Calculated properties

Formula	Space group	Case	Method	Result
NiPd4Bi	C2/m	-	GGA-PBEsol	near-Fermi-level density of states (DOS, window half-width ≈ 0.4 eV) 0.996 states/eV per atom; highest phonon frequency at q = 0 for the cell used in the calculation 210.9 cm-1
Cu1 Pt1 Zr4	I422	-	GGA-PBEsol	bulk modulus K 136 GPa
Ge1 Mg1 Se2	P-3m1	-	optB88-vdW	hole effective mass m_h* harmonically averaged over directions 0.572 m_e; Voigt–Reuss–Hill shear modulus 34.00 GPa; aggregate Young's modulus Y (VRH) 84.92 GPa; C11 96.63 GPa; C12 34.81 GPa
Cu2NiSiO4	P2/m	+1.6% uniaxial strain along [001]	GW (G₀W₀@HSE06)	calculated bandgap 3.3 eV